At the rev-vdW-DF2 level, cubic SnCl4 (tin chloride) [#215] shows a volume per atom of 30.6 Å³/atom.

At the optB88-vdW level, tetragonal LuNi2B2C [#139] ((110) plane strained biaxially by +3.6%) shows an electronic density of states near the Fermi level (within about 0.2 eV) of 0.504 states/eV per atom, a ΔE vs. the undeformed cell of 33.08 meV/atom and a mean in-plane stress σ∥ (positive = tensile) of 13.30 GPa.

According to DFT-PBE, orthorhombic ordered Sn0.25Si0.75O2 [#42] has a volume per atom of 20.5 Å³/atom.

At the DFT-PBEsol level, monoclinic La2FeCoO6 (lanthanum iron cobalt oxide) [#15] shows a formation energy of -2.45 eV per atom.